r²SCAN with HSE06 band edges run on B2S4Sr (P21/c, #14), S-on-B antisite, 4e site, x = 0.27, y = 0.73, z = 0.82, in the growth limit that most favours the defect (remark: further charges may be stable) finished: defect formation energy at mid-gap = 2.31 eV
r²SCAN+rVV10 with HSE06 band edges run on CdGa4Sb4Se (R3m, #160), Li substituting for Cd, Δμ at the growth limit of lowest defect ΔH_f finished: defect formation energy at mid-gap = 0.16 eV